Calculated properties

| formula | symmetry | system | functional | VBM-referenced binding energy (BE) [eV] |
|---|---|---|---|---|
| C₃Lu₂N₆ | R3̄c | Lu 4d5/2 core level | HSE06 | 188.97 |